Computed values

- ZnAlPS in R3m, (11-20) surface, 13.4 Å film: r2SCAN+D3(BJ)-ATM surface energy 0.91 J/m²
- Al2 As1 P1 in No. 166, (11-20) face, 7.2 Å thick film: LDA (remark: doubtful: it includes the strain energy of another functional's geometry) surface energy 0.92 J/m²
- Al1 As2 B1 in No. 115, (100) face, 5.5 Å thick film: PET-OMat-S (machine-learned potential) surface energy 0.77 J/m²
- marcasite-type OsTe2, (100) face, 10.5 Å thick film: PET-MAD-S 1.6 (machine-learned potential) surface energy 1.60 J/m²
- α-Mg2C3, (001) face, 3.7 Å thick film: r2SCAN surface energy 1.05 J/m²
- Ca3 Ni2 Sn4 in No. 12, (010) face, 6.8 Å thick film: PBEsol (remark: doubtful: the cell's symmetry or starting geometry may have kept it from a lower structure) surface energy 0.98 J/m²
- Sc2Mn2Ga2C in C2/m, (100) surface, 8.7 Å film: r2SCAN+rVV10 (remark: doubtful: it includes the strain energy of another functional's geometry) surface energy 1.62 J/m²
- Nb5 S2 in No. 139, (110) face, 7.1 Å thick film: BLYP (remark: doubtful: it includes the strain energy of another functional's geometry) surface energy 1.07 J/m²